DFT results

DFT-PBEsol predicts that Zr3CN (R3c) (+3% biaxial strain in the (0001) plane, other dimensions held) has a mean NN distance of 2.308 Å, a shortest Zr–X distance (X in the first shell) of 2.301 Å and a distance from Zr to its farthest first-shell neighbor of 2.354 Å.
DFT-PBE gives γ′-tetracobalt nitride (+1.12% shear deformation between [001] and [110]) a mean NN distance of 2.019 Å, a shortest N–X distance (X in the first shell) of 1.866 Å and a distance from N to its farthest first-shell neighbor of 1.866 Å.
rev-vdW-DF2 gives Sn6S5Se (Amm2) (-3% biaxial strain in the (001) plane, other dimensions held) a mean NN distance of 2.648 Å, a shortest Sn–X distance (X in the first shell) of 2.623 Å and a distance from Sn to its farthest first-shell neighbor of 2.909 Å.
DFT-PBEsol gives La4Zr3O12 (R-3) (on the lattice of La4Ti3O12) a mean NN distance of 2.070 Å and an avg. NN distance at the Zr site (6 neighbors) of 2.035 Å.
DFT-PBEsol predicts that LaLuF6 (P2/m) (lattice parameters set to YLuF6 values) (remark: doubtful) has a mean NN distance of 2.196 Å.
DFT-PBEsol gives AgNO3 (lunar caustic) (R3c) ([0001] axis strained by +2%, remaining dimensions unchanged) a mean NN distance of 1.495 Å, a shortest N–X distance (X in the first shell) of 1.263 Å and a distance from N to its farthest first-shell neighbor of 1.263 Å.
DFT-PBE gives an ultrathin sheet of CoSb2Te4 (in-plane εxx = εyy = -0.75%) a mean NN distance of 2.840 Å, a thickness between the outermost atoms of 10.54 Å, a shortest Sb–X distance (X in the first shell) of 2.960 Å and a distance from Sb to its farthest first-shell neighbor of 3.230 Å.
DFT-PBEsol predicts that In3GaP4 (Amm2) (lattice parameters set to In3GaAs4 values) has a mean NN distance of 2.543 Å and an avg. NN distance at the P site (4 neighbors) of 2.592 Å.
DFT-PBE gives ScIn2AlN4 (Cm) (lattice parameters set to In2GaAlN4 values) a mean NN distance of 1.989 Å and an avg. NN distance at the Sc site (4 neighbors) of 2.063 Å.
DFT-PBE predicts that Mo2NbCN2 (P3m1) (on the lattice of Ta2NbCN2) has a mean NN distance of 2.222 Å and an avg. NN distance at the Mo site (6 neighbors) of 2.221 Å.
DFT-PBE gives SiPb (P63mc) (on the lattice of SiIn) a mean NN distance of 2.608 Å and an avg. NN distance at the Pb site (4 neighbors) of 2.630 Å.
DFT-PBEsol predicts that AgCrO2 (silver chromium dioxide) (C2/m) (biaxially strained by +1.5% in the (010) plane, cell otherwise fixed) has a mean NN distance of 2.022 Å, a shortest Cr–X distance (X in the first shell) of 1.984 Å and a distance from Cr to its farthest first-shell neighbor of 1.990 Å.